According to r²SCAN+rVV10 shifted to the HSE06 gap, BaAs2F8 (C2/m) has a refractive index at 589 nm at 26° to the c axis of 1.59, a b-axis refractive index at 589 nm of 1.63 and a principal refractive index at 589 nm (19° from a) of 1.69.

At the r2SCAN level, Nb2Ni2Pd (P4/mbm, tetragonal) shows a density of states at the Fermi level of 0.97 per eV per atom.

According to r2SCAN, Al3CrTi4 (P4/mmm, tetragonal) has an abs. cross section per particle volume (small sphere in water, 400–700 nm) of 12 μm²/μm³ and an abs. cross section per particle volume (small sphere in water, 700–1350 nm) of 4.1 μm²/μm³.

According to r²SCAN+U shifted to the HSE06 gap, RbUV2O8 (P-3m1) has a lowest photon energy with direct absorption coefficient α_dir ≥ 1 μm⁻¹ of 4.47 eV, a computed onset–gap separation (E_onset − E_gap) of 1.11 eV, a lowest photon energy with direct absorption coefficient α_dir ≥ 10 μm⁻¹ of 4.65 eV, an absorption coefficient at 589 nm from direct transitions of 0.00 per μm and a photovoltaic efficiency limit of a 0.5 μm film from direct optical transitions of 0.0 %.